Calculated properties

gaseous CHF2Br, name: bromodifluoromethane / ωB97M-V//ωB97X-D3(BJ) / Br 4p weight in the excess-electron MO of the fragmented anion 90 % / C 2p weight in the excess-electron MO of the fragmented anion 6 % / r.m.s. radius of the captured electron's orbital in the anion after dissociation 1.7 Å